- the reaction Ru(acac)2(CO)2* → Ru(acac)2(CO)* + CO* on Ru(0001) precovered with 4.4 C2H5 per nm², 1.59 nm² cell, acac: acetylacetonate: harmonic transition-state theory on rev-vdW-DF2 (remark: this method missed its lab check on clean surfaces' barriers; the layer rearranges into a higher form than its reference, and a lower one may exist; the search may have missed a lower arrangement of the layer; may be too fast, as any rise to the separated fragments isn't counted) log10 of the forward rate constant in s⁻¹ (200 °C) 8.6, log10 of the forward rate constant in s⁻¹ (300 °C) 9.3, log10 of the forward rate constant in s⁻¹ (400 °C) 9.8